Computed values

Crystal, Space group, Theory, Average distance from the B site to its 4 nearest neighbors [Å]
In2BP2As, #8, DFT-r2SCAN, 2.106
B8AsP3Sb4, C2, DFT-r2SCAN, 2.136
B5P3As2, #5, DFT-r2SCAN, 2.006
B2Al3AsSb4, #8, DFT-r2SCAN, 2.319
Ga3B3P2Sb4, #8, DFT-r2SCAN, 2.217
In3BP2Sb2, #8, DFT-r2SCAN, 2.297
In5BP4Sb2, #8, DFT-r2SCAN, 2.239